[r2SCAN+U] FeScO₃ (P6₃/mmc, hexagonal): electron density of states mass = 5.1 m_e, effective density of conduction states at 300 K = 2.9e+20 per cm³, distance to the next conduction band of its spin = 0.00 eV, hole mass = 2.8 m_e, hole density of states mass = 5.3 m_e, effective density of valence states at 300 K = 3.1e+20 per cm³
[r2SCAN+rVV10] C₁₂H₃₂Cl₂CuN₄O₈ (P1̄, triclinic): electron density of states mass = 9.6 m_e, effective density of conduction states at 300 K = 7.5e+20 per cm³, distance to the next conduction band of its spin = 3.09 eV, distance to the conduction bottom of the other spin = 3.08 eV, hole mass = 40 m_e, hole density of states mass = 10 m_e
[r²SCAN] monoclinic InVO₄ (C2/m, monoclinic): electron density of states mass = 4.0 m_e, effective density of conduction states at 300 K = 2e+20 per cm³, distance to the next conduction band = 0.22 eV, hole mass = 3.5 m_e, hole density of states mass = 3.9 m_e, effective density of valence states at 300 K = 1.9e+20 per cm³
[r2SCAN+U] Ba₂PmMoO₆ (C2/m, monoclinic): electron density of states mass = 1.8 m_e, effective density of conduction states at 300 K = 6.3e+19 per cm³, distance to the next conduction band of its spin = 0.18 eV, hole mass = 4.9 m_e, hole density of states mass = 9.9 m_e, effective density of valence states at 300 K = 7.9e+20 per cm³